DFT-PBEsol gives the Al interstitial in 4H-silicon carbide (polytype 4H, total charge Q = +1) (remark: from a small supercell, whose images affect the defect strongly) an on-site IFC of Al (softest axis) of 18.9 eV/Å², an on-site force constant of Al along the intermediate principal axis of 21.6 eV/Å² and an on-site spring constant k_max of aluminum in the direction of greatest stiffness of 38.7 eV/Å².